GaInCu2Se4 (I-42m) was studied in r2SCAN+D3(BJ)-ATM, where its formation enthalpy equals -0.55 eV/atom.
monoclinic TiNi (uniaxially strained by +2% along [100], zero transverse strain) was studied in HISS, where its density of states within about 0.2 eV of the Fermi energy equals 0.282 states/eV per atom, its Fermi-surface average of vF equals 4.285 10⁵ m/s, its energy relative to the unstrained structure equals 4.375 meV per atom and its longitudinal stress in uniaxial tension (+) or compression (−) equals 5.054 GPa.
BiPbF5 (C2/c) was studied in r²SCAN, where its electron band mass equals 0.57 m₀.
Ta2NbV3C3 (P3m1) was studied in PBEsol, where its lowest ω_opt(Γ) (< 0 if imaginary) equals 55.90 cm⁻¹, its basal-plane resistivity due to electron-phonon scattering at 300 K equals 32.06 uOhm cm, its 300 K lattice-scattering resistivity along c equals 29.13 uOhm cm, its dimensionless electron–phonon coupling λel-ph equals 0.167 and its electronic mean free path at T = 300 K equals 9.874 nm.
Al3Co2Ti (P4/mmm) was studied in PET-OMat-S (machine-learned potential) (remark: without LO-TO splitting), where its highest phonon wavenumber at q = 0 (without LO–TO splitting) equals 373 cm⁻¹.
Within MACE-MPA-0 (machine-learned potential), Ga5CuO8 (F-43m) is found to have an average volume per atom of 10.8 Å³/atom.
Sc2InP (C2/m) was studied in HISS, where its average volume per atom equals 21.8 Å³/atom.
Within PBEsol+SOC, FeEu2H6 (Fm-3m) (ε_biax = -0.5% in the (001) plane) is found to have a magnetic moment per atom of 1.55 Bohr magnetons per atom.